{"formula": "Cu", "sg": "Fm-3m", "case": "cleavage through a sheet of Fe on Cu sites in the (111) plane, 4.52 Fe per nm² or 1 per 4 primitive cells of the plane, neutral cell, cut between atomic planes 2.06 Å apart", "xc": "RPBE on rescaled r²SCAN geometries", "remark": "not checked against measurements", "change in rigid work of separation per Fe atom relative to the pure crystal [eV]": 0.17, "rigid-block cohesive strength estimated at the separation of maximum traction in r2SCAN [GPa]": 18.0, "relative change in cohesive strength vs. the pure crystal (estimated at the r2SCAN peak-stress separation) [%]": 4.1}
{"formula": "Co", "sg": "P63/mmc", "case": "cleavage through a sheet of Fe on Co sites in the (0001) plane, 4.78 Fe per nm² or 1 per 4 primitive cells of the plane, neutral cell, cut between atomic planes 1.98 Å apart", "xc": "PBEsol", "remark": "not checked against measurements", "change in rigid work of separation per Fe atom relative to the pure crystal [eV]": -0.05, "ideal cleavage strength (rigid separation) [GPa]": 36.0, "relative change in cohesive strength (peak traction) vs. the pure crystal [%]": -0.8}